Simulation summary

Calculations on monoclinic Al$_{4}$Ga$_{2}$As$_{3}$Sb$_{3}$ (Pm) with PBEsol yield an average bond length from As to its 4 closest atoms of 2.500 Å.

With PBEsol, we obtain for orthorhombic Ga$_{3}$AlAs$_{2}$P$_{2}$ (Cmm2) an average bond length from As to its 4 closest atoms of 2.435 Å.

With r2SCAN, we obtain for monoclinic SnZnAsP (Cc) an average bond length from As to its 4 closest atoms of 2.541 Å and an average bond length from P to its 4 closest atoms of 2.455 Å.

Calculations on monoclinic Na$_{3}$AsS$_{2}$Se$_{2}$ (P2$_{1}$) with PBEsol yield an average bond length from As to its 4 closest atoms of 2.270 Å.

With PBE, we obtain for triclinic Pd$_{4}$As$_{3}$PBr$_{4}$ (P1) an average bond length from As to its 4 closest atoms of 2.492 Å.

Calculations on monoclinic Al$_{2}$In$_{3}$As$_{2}$P$_{3}$ (Cm) with PBE yield an average bond length from As to its 4 closest atoms of 2.571 Å and an average bond length from P to its 4 closest atoms of 2.520 Å.

With r2SCAN, we obtain for monoclinic Al$_{2}$PAs (Pm) an average bond length from As to its 4 closest atoms of 2.445 Å.

Calculations on monoclinic Al$_{3}$In$_{3}$As$_{2}$Sb$_{4}$ (Cm) with PBE yield an average bond length from As to its 4 closest atoms of 2.631 Å.

With PBEsol, we obtain for orthorhombic AlGaSbAs (I2$_{1}$2$_{1}$2$_{1}$) an average bond length from As to its 4 closest atoms of 2.472 Å.

Calculations on Al6PSb2As3 (Pm) with r2SCAN yield an average bond length from As to its 4 closest atoms of 2.481 Å and an average bond length from Sb to its 4 closest atoms of 2.613 Å.

Calculations on monoclinic GaIn$_{5}$PAs$_{5}$ (Cm) with PBE yield an average bond length from As to its 4 closest atoms of 2.647 Å.

With PBEsol, we obtain for monoclinic Ga$_{3}$In$_{2}$As$_{2}$N$_{3}$ (C2) an average bond length from As to its 4 closest atoms of 2.461 Å and an average bond length from N to its 4 closest atoms of 2.090 Å.

With PBE, we obtain for monoclinic Al$_{7}$P$_{3}$As$_{4}$ (C2) an average bond length from As to its 4 closest atoms of 2.474 Å.

With PBEsol, we obtain for monoclinic BiSbAs$_{2}$O$_{8}$ (Pm) (remark: doubtful) an average bond length from As to its 4 closest atoms of 1.702 Å.

Calculations on monoclinic SnMnAs$_{2}$O$_{8}$ (C2/m) with PBE yield an average bond length from As to its 4 closest atoms of 1.730 Å.

With PBE, we obtain for In2Ga4PAs5 (Pm) an average bond length from As to its 4 closest atoms of 2.549 Å.